Calculated properties

amorphous SiO2 with 4.1 OH per nm², imidazole adsorbed, 1.45 nm² cell | transition-state theory on HSE06-D3(BJ)//r²SCAN+rVV10 (remark: not checked against measurements; one patch of a glass that a learned potential made; the slab has a lower form) | molecular desorption activation energy from the local Arrhenius slope at 250 °C: 1.28 eV | log10 of the molecular desorption rate constant in s⁻¹ at 150 °C: 1.7 | log10 of the molecular desorption rate constant in s⁻¹ at 250 °C: 4.7 | log10 of the molecular desorption rate constant in s⁻¹ at 350 °C: 6.6 | log10 of the molecular desorption rate constant in s⁻¹ at 450 °C: 8.0